Compound & Symmetry & Case & Functional & Density [g/cm3] & ⟨d_NN⟩ [angstrom] & Cell parameter a [angstrom] & b [angstrom] & c [angstrom] & Mean Cr–neighbor distance (8 nearest neighbors) [angstrom] \\
\hline
CrFeTe₂ & Pmmn, no. 59 & m/n superlattice, m = 2, n = 2 & PBEsol & 7.868 & 2.663 & 4.038 & 5.457 & 13.91 & 2.728 \\